bare NiSi(010), in the setting Pnma, whose b is the shortest axis, surface Si atom (bonded to 4 Ni and Si, and to C of the adsorbate; 0.1 Å above the adsorbate-free surface's top heavy atom) beside reacted CF3COOH (split into OH (on Si) and C2F3O (on Ni and Si)), coverage 0.89 per nm² by r2SCAN+rVV10 (remark: the thin slab distorts; the surface is metastable, as it has a lower form; other products may be lower) => d$_{min}$(Si–Ni) 2.24 Å, Si-Ni bond length (max) 2.53 Å, d(Si–Si) 2.56 Å, distance from surface Si to the bonded C atom of the adsorbate 1.86 Å